Calculated properties

r2SCAN+SOC run on Zr3As4 (No. 220) finished: ΔEf = -1.08 eV atom⁻¹
MACE-MPA-0 (machine-learned potential) run on Al4NiCuRh6 (No. 139) finished: ΔEf = -0.71 eV atom⁻¹